Computed values

| crystal | case | method | remark | Bader effective charge of zinc in the ground state [e] | final-state partial charge on Zn from Bader analysis, including the charge of the core hole [e] |
|---|---|---|---|---|---|
| fluorinated hexagonal (wurtzite) ZnO(10-10) with a surface F density of 11.9 nm⁻² | surface Zn atom (bonded to 2 F and O, and to O of the adsorbate; 0.2 Å below the adsorbate-free surface's top heavy atom) beside intact adsorbed iPrOH, coverage 0.75 per nm² | r2SCAN on r2SCAN+rVV10 geometries | the surface is metastable, as it has a lower form; a bond of the surface opens | 1.42 | 2.02 |